First-principles data

Pb3ZrTi2O9 (Cm)
functional: DFT-r2SCAN
hole polaron coupling constant α: 2.0
Fröhlich α for electrons: 2.9

Ca₂FN (Fd3̄m)
functional: DFT-r2SCAN
hole polaron coupling constant α: 8.7
Fröhlich α for electrons: 2.3

tetragonal FOY
functional: DFT-r2SCAN
hole polaron coupling constant α: 5.5
Fröhlich α for electrons: 2.6

ordered PtSe₀.₂₅S₀.₇₅ (P4̄m2)
functional: DFT-r2SCAN
hole polaron coupling constant α: 0.21
Fröhlich α for electrons: 0.21